tetragonal intermetallic AlCo$_{2}$Ni (P4/mmm)
functional: rVV10
V/N: 11.6 Å3/atom

orthorhombic intermetallic TiPd$_{2}$ (Fmmm)
functional: HSE06
V/N: 15.2 Å3/atom

cubic intermetallic ScZrMo$_{4}$ (F$\bar{4}$3m)
functional: optB88-vdW
V/N: 18.1 Å3/atom

tetragonal Li$_{2}$CaOSe (P4/mmm)
functional: r2SCAN+D4
V/N: 15.3 Å3/atom